Computed values

Q: What does LAK give for HfZrTiSiO8 in Imm2?
A: The hole mass (harmonic mean over directions) is 1.798 m_e.

Q: What does DFT (PBEsol) give for Zr$_5$HfN$_6$O$_3$ in Cm, no. 8?
A: The hole mass (harmonic mean over directions) is 1.100 m_e and the energy of mixing from Hf2N2O and Zr2N2O in the Cm structure is 3.23 meV/atom.

Q: What does rev-vdW-DF2 give for a 2D form of tin(IV) oxide (SnO$_2$) in P6$_3$mc, no. 186 (1 layer)?
A: The hole mass (harmonic mean over directions) is 3.605 m_e.

Task: estimate the LAK result for VScCaSrO$_6$ in I$\bar{4}$, no. 82 (remark: doubtful).
Answer: hole mass (harmonic mean over directions) 1.645 m_e

Task: estimate the GLLB-SC result for a 2D form of PtSnS$_4$ in C2/m, no. 12 (1 layer).
Answer: hole mass (harmonic mean over directions) 0.526 m_e

Task: estimate the PBE+D3 result for ordered BiSbSe$_{1.5}$S$_{0.5}$Te in Pm, no. 6 (remark: doubtful).
Answer: hole mass (harmonic mean over directions) 0.167 m_e

Task: estimate the DFT (LDA) result for GaB$_3$P$_4$ in P$\bar{4}$3m, no. 215.
Answer: hole mass (harmonic mean over directions) 0.247 m_e

Q: What does mBJ give for AlGaO3 in R3c?
A: The hole mass (harmonic mean over directions) is 1.671 m_e.

Task: estimate the DFT (PBE) result for ZnMg$_3$Cd$_2$O$_6$ in Cm, no. 8 (remark: doubtful).
Answer: hole mass (harmonic mean over directions) 2.373 m_e

Task: estimate the DFT (PBE) result for a 2D form of rhombohedral germanium(II) selenide (2 layers).
Answer: hole mass (harmonic mean over directions) 1.408 m_e

Task: estimate the revPBE result for Be4Zn6Se3STe6 in Pm.
Answer: hole mass (harmonic mean over directions) 0.290 m_e

Q: What does r²SCAN+D3(BJ) give for a sheet of HfZr2Se6 in R-3 (2 layers)?
A: The hole mass (harmonic mean over directions) is 0.203 m_e.

Q: What does r²SCAN+rVV10 give for a 2D form of tetradymite-type Bi$_2$Se$_2$Te (3 layers)?
A: The hole mass (harmonic mean over directions) is 0.297 m_e.

Task: estimate the DFT (PBEsol) result for Al$_2$Ga$_2$SiO$_8$ in C2/m, no. 12.
Answer: hole mass (harmonic mean over directions) 3.304 m_e, shear modulus (Hill average) 100.3 GPa, Young's modulus (Hill average) 254.2 GPa, Poisson's ratio (Hill average) 0.267 and longitudinal speed of sound in a polycrystal 8.384 km/s

Q: What does RPBE give for alpha-quartz silicon(IV) oxide in P3$_2$21, no. 154 (remark: doubtful)?
A: The hole mass (harmonic mean over directions) is 3.329 m_e.

Task: estimate the SCAN result for half-Heusler ScAuSn in F-43m.
Answer: hole mass (harmonic mean over directions) 0.306 m_e

Task: estimate the DFT (LDA) result for a sheet of ZrNCl in R-3m (2 layers).
Answer: hole mass (harmonic mean over directions) 1.571 m_e

Task: estimate the DFT (r2SCAN) result for ordered Cs$_{0.5}$Rb$_{0.5}$BiF$_4$ in P2/m, no. 10 (remark: doubtful).
Answer: hole mass (harmonic mean over directions) 2.103 m_e

Q: What does DFT (r2SCAN) give for ordered AgAl$_{0.25}$In$_{0.75}$Te$_2$ in C2, no. 5?
A: The hole mass (harmonic mean over directions) is 0.197 m_e and the energy of mixing from AgInTe2 and AgAlTe2 in the I-42d structure is 2.482 meV/atom.

Task: estimate the DFT (PBE) result for Sc6InGaAl4N12 in P-1.
Answer: hole mass (harmonic mean over directions) 0.597 m_e

Task: estimate the GLLB-SC result for HfGeSi4N8 in P1 (remark: doubtful).
Answer: hole mass (harmonic mean over directions) 1.565 m_e

Q: What does GLLB-SC give for Sn2PbMg3Se6 in C2/m?
A: The hole mass (harmonic mean over directions) is 0.300 m_e.

Q: What does PBE+D3 give for a 2D form of Sb$_2$OTe$_2$ in C2/m, no. 12 (2 layers)?
A: The hole mass (harmonic mean over directions) is 0.497 m_e.

Q: What does DFT (r2SCAN) give for ordered Hf$_{0.25}$Ti$_{0.75}$O$_2$ in Amm2, no. 38?
A: The hole mass (harmonic mean over directions) is 1.513 m_e and the highest zone-centre vibration of the computed cell is 787.7 cm⁻¹.